Calculated properties

Ba2LaNbO6 (space group No. 12) by DFT (PBE) → shortest distance between two atoms 2.020 Å
(010) AsPTa surface (space group No. 12), film thickness 5.0 Å by r2SCAN meta-GGA → surface energy 1.96 J/m²